DFT-PBEsol gives hexagonal Al$_{3}$ReZr$_{3}$Si$_{2}$ in P-62m, No. 189 a density of electronic states g(E) within roughly 0.2 eV on either side of the Fermi level of 0.553 states/eV per atom, a Hill-averaged shear modulus G$_{H}$ of 83.98 GPa, a VRH-averaged elastic modulus E of 210.4 GPa, an elastic stiffness c11 of 234.2 GPa, an elastic stiffness c12 of 78.72 GPa and an elastic stiffness c13 of 101.0 GPa.

HISS predicts that monoclinic RuCoZr$_{2}$Si$_{2}$ in C2/m, No. 12 has a density of electronic states g(E) within roughly 0.2 eV on either side of the Fermi level of 0.296 states/eV per atom, a Hill-averaged shear modulus G$_{H}$ of 121.5 GPa, a VRH-averaged elastic modulus E of 304.3 GPa, a Poisson's ratio (Voigt–Reuss–Hill average) of 0.253, a longitudinal wave velocity of the polycrystalline aggregate of 7.083 km s⁻¹ and a transverse wave speed c$_{T}$ in a polycrystalline solid of 4.075 km s⁻¹.